{"compound": "monoclinic CoRuNi2", "space_group": "Pm", "method": "PBEsol", "density of electronic states g(E) within roughly 0.4 eV on either side of the Fermi level [states/eV per atom]": 1.459, "spin polarization near the Fermi level [%]": -19.07, "maximum spin magnetic moment on a single atom [Bohr magnetons]": 1.303, "energy difference ΔE with respect to the Pmm2 ordered configuration [meV/atom]": -0.381}
{"compound": "orthorhombic LaPdSi2", "space_group": "Cmcm", "method": "HSE12+SOC", "V/N [Å^3/atom]": 19.4}